crystal, symmetry, functional, result, observed
LaHf2Pd9, P4/mmm, r²SCAN, total DOS at the Fermi energy calculated with SOC 0.14 per eV per atom, -
Sr2Ag3Au, Fmmm, r²SCAN, total DOS at the Fermi energy calculated with SOC 0.33 per eV per atom, -
MgIr5, R32, r²SCAN, total DOS at the Fermi energy calculated with SOC 1.16 per eV per atom; binding energy per atom relative to free atoms (SOC included) 5.71 eV/atom, -
hexagonal Pt, P6₃/mmc, r²SCAN, total DOS at the Fermi energy calculated with SOC 1.65 per eV per atom; binding energy per atom relative to free atoms (SOC included) 5.12 eV/atom, "Pt (fcc, Fm-3m): cohesive energy = 564 kJ/mol (0 K)"
trigonal Mg₆Rh₂Pt, P-3m1, r²SCAN, total DOS at the Fermi energy calculated with SOC 0.23 per eV per atom; binding energy per atom relative to free atoms (SOC included) 3.35 eV/atom, -
monoclinic Sr₂Ca₃Pt₄, P2₁/c, r²SCAN, total DOS at the Fermi energy calculated with SOC 0.36 per eV per atom, -
cubic AuAs₂, Pa-3, r²SCAN, total DOS at the Fermi energy calculated with SOC 0.46 per eV per atom, -
Ca3La2Sb3O14, C2/m, r²SCAN, total DOS at the Fermi energy calculated with SOC 0.29 per eV per atom, -
Au7In2Ge2, C2/m, r²SCAN, total DOS at the Fermi energy calculated with SOC 0.30 per eV per atom, -
tetragonal Ni₂RhPtSi₂, P4mm, r²SCAN, total DOS at the Fermi energy calculated with SOC 0.36 per eV per atom; binding energy per atom relative to free atoms (SOC included) 5.49 eV/atom, -
tetragonal TiTaRh₂, P4/mmm, r²SCAN, total DOS at the Fermi energy calculated with SOC 0.40 per eV per atom; binding energy per atom relative to free atoms (SOC included) 6.34 eV/atom, -
tetragonal SrHfPt, P4/nmm, r²SCAN, total DOS at the Fermi energy calculated with SOC 0.84 per eV per atom, -